First-principles data

[DFT-r2SCAN] Ga_Ir in a-Ir45Ta55, mean of the per-site values (remark: not checked against measurements; a learned potential made the glass; only 2 sites gave a value; sites were chosen for an easy hop of the host's atom): defect-pair binding energy with a neighbouring V_Ir (positive: attractive, negative: repulsive) = -0.09 eV, E_m (hop into adjacent Ir vacancy) = 0.82 eV